{"formula": "MgGa₂GeN₄ (110)", "sg": "I4̄, tetragonal", "xc": "DFT-r2SCAN", "remark": "may be polar", "surface formation energy [J m-2]": 2.19}
{"formula": "La₄Bi₂Sb (112)", "sg": "I4̄2d, tetragonal", "xc": "DFT-PBEsol", "surface formation energy [J m-2]": 0.91}
{"formula": "Sr₇LaPt₂ (110)", "sg": "C2/m, monoclinic", "xc": "DFT-r2SCAN", "surface formation energy [J m-2]": 0.34}
{"formula": "NaSbP₂S₆ (101̄)", "sg": "P2₁, monoclinic", "xc": "DFT-r2SCAN", "surface formation energy [J m-2]": 0.10}